Computed values

Mg2CdZn2Se5 in I-4m2 was studied in HSE, where its calculated lowest direct band-gap energy E_dir equals 2.464 eV.
Within BEEF-vdW, the calcium palladium oxide CaPdO3 in P63/mmc, No. 194 is found to have an effective mass of electrons of 1.00 m₀.
Sc3Ni2Zn intermetallic in P4/mmm, No. 123 was studied in GGA-PBEsol (remark: without LO-TO splitting), where its highest Γ-point phonon frequency equals 268 cm^-1.
Within HSE, MgTa2S4 in Imm2 (at 16 GPa) is found to have a unit cell dimension a of 3.199 Å, a lattice parameter b of 12.78 Å, a lattice constant c of 5.490 Å, a density of 7.614 g/cm³, an average nearest-neighbour interatomic distance of 2.405 Å and a shortest Mg–neighbor distance in the first coordination shell of 2.438 Å.
Within LDA, the iron silicide Fe11Si5 in Pm-3m, No. 221 is found to have a near-Fermi-level density of states (DOS, window half-width ≈ 0.4 eV) of 0.881 states/eV per atom, a spin polarization ratio near the Fermi energy of 27.09 % and a maximum spin magnetic moment on a single atom of 2.446 μ_B.
CrPdNi2 in F222 was studied in GGA-PBEsol, where its calculated E_g equals 0.0 eV.
Within GGA-PBEsol, BeCu2SiTeSe3 in P1, No. 1 (remark: doubtful) is found to have an effective mass of electrons of 0.26 m₀.
Au3Cu7 intermetallic in C2/m, No. 12 was studied in GGA-PBEsol, where its enthalpy of formation equals 0.0 eV atom⁻¹.